First-principles data

Crystal	Space group	System	Method	Remark	Result
NiCu3	I4/mmm	neutral H interstitial, 32-atom cell	HSE06 hybrid DFT	-	density of states within about 0.4 eV of the Fermi level 0.268 states/eV per atom
NiAu4Cu3Sn4	Pmmm	neutral Sn self-interstitial, 24-atom cell	r2SCAN+SOC	-	density of states within about 0.4 eV of the Fermi level 0.355 states/eV per atom
BaPd6Si4	P-6m2	neutral Si-on-Pd antisite (11-fold site), 33-atom cell	r2SCAN+SOC	-	density of states within about 0.4 eV of the Fermi level 0.394 states/eV per atom
1T'-TaTe2	C2/m	Se substituting for Te (site 3 of 3), 1 in 18	rVV10	-	density of states within about 0.4 eV of the Fermi level 0.429 states/eV per atom
VPd2Ag	Cmmm	-	DFT-LDA	-	density of states within about 0.4 eV of the Fermi level 0.887 states/eV per atom
SnGe5	Pmm2	-	HSE06 hybrid DFT	-	density of states within about 0.4 eV of the Fermi level 0.021 states/eV per atom
Ba3MgAg2	P4/mmm	Au at the Ag position, 1 in 8	HSEsol	-	density of states within about 0.4 eV of the Fermi level 0.771 states/eV per atom
orthorhombic MnAl6	-	-	TM	-	density of states within about 0.4 eV of the Fermi level 0.343 states/eV per atom
CoNi14Cu	Amm2	neutral Cu-on-Ni antisite (site 6 of 7), 48-atom cell	BEEF-vdW	-	density of states within about 0.4 eV of the Fermi level 1.431 states/eV per atom; spin polarisation near the Fermi level -67.37 %; net spin moment of the cell 28.68 μB; largest spin moment on one atom 1.726 μB
InGa3N2As2	Cmm2	neutral Ga monovacancy (site 2 of 2), 32-atom cell	HSE06 hybrid DFT	-	density of states within about 0.4 eV of the Fermi level 0.153 states/eV per atom
BaMg2Ge2	I4/mmm	-	HSE06 hybrid DFT	-	density of states within about 0.4 eV of the Fermi level 0.206 states/eV per atom
Ca2Au4InAl3	P-4m2	neutral Ca self-interstitial, 30-atom cell	r2SCAN+SOC	-	density of states within about 0.4 eV of the Fermi level 0.393 states/eV per atom
TiMoAlN	P63mc	-	optB88-vdW	-	density of states within about 0.4 eV of the Fermi level 0.603 states/eV per atom
TaWMo2N4	C2	neutral Ta-on-Mo antisite (site 2 of 2), 24-atom cell	GGA-PBEsol	-	density of states within about 0.4 eV of the Fermi level 0.467 states/eV per atom
Pd8In2Bi	Cmmm	Zn substituting for In, 1 in 6	HSE06 hybrid DFT	-	density of states within about 0.4 eV of the Fermi level 0.258 states/eV per atom
MgPd7As2Te2	I4/mmm	neutral As-on-Pd antisite (12-fold site), 24-atom cell	TM	-	density of states within about 0.4 eV of the Fermi level 0.400 states/eV per atom
CoAl5	P-3m1	-	GGA-PBEsol	-	density of states within about 0.4 eV of the Fermi level 0.512 states/eV per atom; spin polarisation near the Fermi level -13.78 %; largest spin moment on one atom 0.542 μB
Nb3AlC	Cmcm	-	GGA-PBEsol	-	density of states within about 0.4 eV of the Fermi level 0.463 states/eV per atom
SrNiCuZn	R3m	Co substituting for Ni, 1 in 8	GGA-PBEsol	-	density of states within about 0.4 eV of the Fermi level 0.547 states/eV per atom
Y3MoC3	Cmcm	La substituting for Y (site 1 of 2), 16.7% La	DFT-LDA	-	density of states within about 0.4 eV of the Fermi level 0.389 states/eV per atom
Sc2FeAl4Si2	I4/mmm	neutral Sc monovacancy, 36-atom cell	r2SCAN meta-GGA	-	density of states within about 0.4 eV of the Fermi level 0.432 states/eV per atom
Mn4FeAl5	P4/mmm	neutral Mn monovacancy (site 2 of 2), 40-atom cell	r2SCAN meta-GGA	doubtful	density of states within about 0.4 eV of the Fermi level 0.531 states/eV per atom; spin polarisation near the Fermi level -37.02 %; net spin moment of the cell 40.65 μB; largest spin moment on one atom 2.862 μB
HfFe6Ga6	Immm	neutral Hf-on-Ga antisite (site 1 of 3), 26-atom cell	GGA-PBEsol	-	density of states within about 0.4 eV of the Fermi level 0.600 states/eV per atom; spin polarisation near the Fermi level -30.94 %; net spin moment of the cell 19.36 μB; largest spin moment on one atom 1.829 μB
NbIrZn	P-62m	Li substituting for Zn, 1 in 9	HSE06 hybrid DFT	doubtful: the cell isn't fully relaxed	density of states within about 0.4 eV of the Fermi level 0.439 states/eV per atom